First-principles data

Task: estimate the r²SCAN result for Ta located at the Σ5 (001) twist grain boundary of fcc Rh (one impurity atom per 0.72 nm²) (remark: this method missed its lab check).
Answer: ΔE$_{seg}$ for the most stable segregation site, bulk Rh substitutional reference (negative = attractive) -0.19 eV